DFT results

At the MACE-MPA-0 (machine-learned potential) level, HfZrO4 (P-4m2, tetragonal) shows an elastic constant C11 of 332.4 GPa, an elastic constant C12 of 233.5 GPa, an elastic constant C13 of 59.27 GPa, an elastic constant C33 of 276.1 GPa and an elastic constant C44 of -12.75 GPa.
According to MACE-MPA-0 (machine-learned potential), C13Si3 (P3m1, trigonal) has an elastic constant C11 of 596.4 GPa, an elastic constant C12 of 87.32 GPa, an elastic constant C13 of 56.98 GPa, an elastic constant C33 of 405.8 GPa and an elastic constant C44 of -86.78 GPa.
At the PBE level, LaScO3 (P3m1, trigonal) (remark: doubtful: the cell is unstable against strain in DFT) shows an elastic constant C11 of 181.8 GPa, an elastic constant C12 of 135.1 GPa, an elastic constant C13 of 63.64 GPa, an elastic constant C33 of 110.4 GPa and an elastic constant C44 of 54.16 GPa.
According to MACE-MPA-0 (machine-learned potential), Ni2AgSn (F-43m) (remark: doubtful: the cell is unstable against strain in DFT) has an elastic constant C11 of 101.3 GPa, an elastic constant C12 of 131.0 GPa and an elastic constant C44 of 48.01 GPa.
According to MACE-MPA-0 (machine-learned potential), Ta3Nb3C4 (P3m1, trigonal) has an elastic constant C11 of 424.6 GPa, an elastic constant C12 of 242.7 GPa, an elastic constant C13 of 185.5 GPa, an elastic constant C33 of 449.6 GPa and an elastic constant C44 of -390.6 GPa.
At the PBE level, Ti (Im-3m) (remark: doubtful: the cell is unstable against strain in DFT) shows an elastic constant C11 of 91.21 GPa, an elastic constant C12 of 113.3 GPa and an elastic constant C44 of 39.26 GPa.
At the PET-OMat-S (machine-learned potential) level, ZrSi5C6 (P3m1) shows an elastic constant C11 of 392.9 GPa, an elastic constant C12 of 91.28 GPa, an elastic constant C13 of 60.78 GPa, an elastic constant C33 of 449.6 GPa and an elastic constant C44 of -81.10 GPa.
At the LDA level, Pb3MgO4 (P4/mmm, tetragonal) (remark: doubtful: the cell is unstable against strain in DFT) shows an elastic constant C11 of 174.5 GPa, an elastic constant C12 of 74.70 GPa, an elastic constant C13 of 46.61 GPa, an elastic constant C33 of 35.45 GPa and an elastic constant C44 of -19.24 GPa.
At the SevenNet-l3i5 (machine-learned potential) level, Bi2ScLuO6 (P3m1, trigonal) shows an elastic constant C11 of 168.1 GPa, an elastic constant C12 of 155.6 GPa, an elastic constant C13 of 114.9 GPa, an elastic constant C33 of 152.5 GPa and an elastic constant C44 of 56.46 GPa.
According to MACE-MPA-0 (machine-learned potential), Li3Ag3SbAs (P3m1, trigonal) has an elastic constant C11 of 76.67 GPa, an elastic constant C12 of 49.55 GPa, an elastic constant C13 of 22.23 GPa, an elastic constant C33 of 83.98 GPa and an elastic constant C44 of 5.47 GPa.
According to PBE+D3(BJ), SnMoS4 (P-6m2) (remark: doubtful: the cell is unstable against strain in DFT) has an elastic constant C11 of 184.4 GPa, an elastic constant C12 of 57.77 GPa, an elastic constant C13 of 9.13 GPa, an elastic constant C33 of 49.85 GPa and an elastic constant C44 of -13.08 GPa.
At the r2SCAN level, body-centered cubic Ru (remark: doubtful: the cell is unstable against strain in DFT) shows an elastic constant C11 of 62.02 GPa, an elastic constant C12 of 430.8 GPa and an elastic constant C44 of 188.0 GPa.